First-principles data

InBAs2 in P3m1, (11-20) surface, 7.5 Å film; GGA-PBE; E_vac − E_VBM: 4.6 eV
monoclinic WMoS2Se2 in Cm, monoclinic, sheet, 5 layers; GGA-PBEsol; E_vac − E_VBM: 5.1 eV
chalcopyrite InGaP2, (110) face, 8.0 Å film; vdW-DF2; E_vac − E_VBM: 5.5 eV
diamond cubic Si in Fd-3m, (001) surface, 4.1 Å film, hydrogen-capped; GGA-PBEsol; E_vac − E_VBM: 5.6 eV
Sc2Te3, sheet; GGA-PBE; E_vac − E_VBM: 5.3 eV
Mg4SiGe in P4/mmm, (101) surface, 10.9 Å film; GGA-PBE; E_vac − E_VBM: 3.3 eV
Pt4Se3STe4, sheet; GGA-PBE (remark: doubtful); E_vac − E_VBM: 5.7 eV
orthorhombic chromium tantalum oxide CrTaO4 in Pmn21, orthorhombic, (100) face, 9.1 Å film; WC; E_vac − E_VBM: 4.9 eV
Ge2Sc2Se5 in P-3m1, sheet, 1 layer; r²SCAN+rVV10; E_vac − E_VBM: 6.0 eV
WSeS in C2/m, sheet, 4 layers; r²SCAN+D3(BJ)-ATM; E_vac − E_VBM: 5.1 eV
trigonal tin oxide SnO2 in P3121, trigonal, (0001) face, 6.3 Å film; r²SCAN; E_vac − E_VBM: 8.2 eV; vs observed: SnO2 (P42/mnm): ionisation energy = 7.9 eV
high-temperature clinoenstatite (MgSiO3) in C2/c, monoclinic, (001) face, 5.0 Å film; GGA-PBE; E_vac − E_VBM: 5.7 eV
monoclinic magnesium titanium oxide Mg2Ti3O8 in C2/m, monoclinic, (100) face, 9.7 Å film; PBE+U; E_vac − E_VBM: 6.0 eV
orthorhombic Hf-Ti-Ni-Sn compound HfTiNi2Sn2 in Pmn21, orthorhombic, (110) face, 11.5 Å film; GGA-PBE; E_vac − E_VBM: 4.1 eV
beta-NaFeO2-type MgSiN2, (100) face, 13.2 Å film; PBEsol+D3; E_vac − E_VBM: 4.7 eV
trigonal Mg2ZnSTe2 in P3m1, trigonal, (11-20) face, 8.7 Å film; GGA-PBE; E_vac − E_VBM: 5.7 eV